With transition-state theory on CCSD(T)//PBE0-D3(BJ), we obtain for the gas-phase reaction SeHPh → Se + C6H6 (remark: not checked against measurements; the products need a change of spin) a base-10 logarithm of the high-pressure limiting rate constant (in s⁻¹) at 200 °C of -9.1, a base-10 logarithm of the high-pressure limiting rate constant (in s⁻¹) at 300 °C of -5.3 and a base-10 logarithm of the high-pressure limiting rate constant (in s⁻¹) at 400 °C of -2.6. With ωB97M-V//ωB97X-D3(BJ), we obtain for gaseous As(OH)2 (name: dihydroxoarsenic) a cation relaxation energy (E_relaxed − E_neutral geometry) of -0.37 eV and an E(anion, optimized) − E(anion, neutral geometry) of -0.57 eV. With r2SCAN, we obtain for the N_O defect in a-In-Ga-Zn-O with a cation ratio of In:Ga:Zn = 1:4:1 (remark: a learned potential made the glass; not checked against measurements, and a related check on crystals missed; a single hole may be bound too weakly) a standard deviation over sites of the effective correlation energy U of 0.55 eV. Calculations on oxygen vacancy in amorphous mixed Ga–Zn oxide, metal ratio Ga:Zn = 2:1 (sample-averaged value) with r²SCAN + transition-state theory (remark: a learned potential made the glass; not checked against measurements) yield a base-10 logarithm of the defect diffusivity in cm²/s at 100 °C in the +2 charge state of -21.8, a base-10 logarithm of the defect diffusivity in cm²/s at 200 °C in the +2 charge state of -17.5, a base-10 logarithm of the defect diffusivity in cm²/s at 300 °C in the +2 charge state of -14.7 and a base-10 logarithm of the defect diffusivity in cm²/s at 400 °C in the +2 charge state of -12.8. Calculations on Y,Ta-codoped polar orthorhombic ZrO2 (Pca2₁) with 6.25% Y and 6.25% Ta on the cation sites (biaxially strained (-2%) (001) film, single Zr28Y2Ta2O64 SQS, coherent polarization reversal through the tetragonal structure) with HSE06 on r²SCAN+rVV10 geometries yield a calculated bandgap (at the transition state) of 5.36 eV. Calculations on a Zn atom (bonded to 4 O at 1.90 to 2.06 Å) in amorphous phase of In-Ga-Zn-O with 1:1:4 cation stoichiometry (pristine structure from quench run 3) with LAK on r²SCAN geometries (remark: such values missed their lab check; a learned potential made the glass; the sign means little, as η is near 1) yield a QCC C_Q for Zn-67 of -14.7 MHz. With PBEsol, we obtain for the (4 3 -3) facet of tungsten silicide (C11b structure, unreconstructed, vicinal to (110)) (remark: not checked against measurements) a work function φ of 4.34 eV. With r2SCAN, we obtain for an O atom (bonded to 3 In; to 4 In without the defect; 1.53 Å from the defect) at interstitial H (charge +1; as a hydroxyl; nearest metals Zn at 2.3 Å, Zn at 2.3 Å, Zn at 2.5 Å, In at 2.6 Å and In at 2.7 Å) in amorphous phase of In-Ga-Zn-O with 3:1:2 cation stoichiometry (remark: not checked against measurements; a learned potential made the glass; without the cell's charged background, about 0.2 eV higher per unit of positive charge; with the core hole its sign may differ) an initial-state O 1s core-level binding energy shift relative to the O average in the defect-free film of -0.16 eV and a ΔEB(O 1s, initial state) with respect to the same site in the defect-free cell of 0.06 eV. With r2SCAN, we obtain for polar orthorhombic (Pca21) Hf0.5Zr0.5O2 with Ga on 6.25% of the cation sites and compensating vacancies on 1.56% of the O sites (clamped to the polar phase's (111) plane at -1% biaxial strain, in its own lowest orientation, one quasi-random Hf15Zr15Ga2O63 cell) (remark: not checked against measurements) a smallest pseudocubic lattice constant of 5.027 Å, an intermediate pseudocubic lattice parameter of 5.055 Å and a maximum pseudocubic lattice parameter of 5.242 Å. Calculations on an Al self-interstitial in Al3Hf in I4/mmm (tetragonal D0_22-ordered, space group I4/mmm (No. 139)) with r2SCAN (remark: not checked against measurements) yield a migration volume in the basal plane of 4.2 Å^3, a Vineyard attempt frequency in the basal plane of 2.7 THz and a modulus of the saddle-point imaginary phonon frequency for migration perpendicular to the c axis of 3.7 THz. With PBEsol + Boltzmann transport with a constant mean free path, we obtain for Mg3Pt2Al in Fd-3m (r2SCAN structure) (remark: not checked against measurements) an orbital magnetoresistance with the field perpendicular to the current (three-axis average, field × mean free path = 100 T nm) of 5.0 %, an orbital magnetoresistance with the field perpendicular to the current (three-axis average, field × mean free path = 1000 T nm) of 83 %, a relative resistivity change from orbital motion in a longitudinal magnetic field, averaged over three axes at Bℓ = 100 T nm of 2.1 % and a relative resistivity change from orbital motion in a longitudinal magnetic field, averaged over three axes at Bℓ = 1000 T nm of 22 %. Calculations on the fcc Cu(111)/hcp Ru(0001) interface with 6.8 N atoms/nm² (sequence from the lowest layer up, 13:12 near-coincidence of surface cells, strains within 1.4%, 16° rotation between one crystal's close-packed rows and the next's) with r²SCAN + Landauer transport (remark: this method missed its lab check on sharp joins of pure metals; an idealized interface) yield an ASR (area-specific resistance) of 1.13 fΩ m², a mean electron reflection probability for incidence from the lower Cu of 51.9 %, an average probability that an electron coming from the upper Ru is reflected of 69.2 % and a ballistic Landauer conductance per unit area of 0.5337 ×10¹⁵ S/m².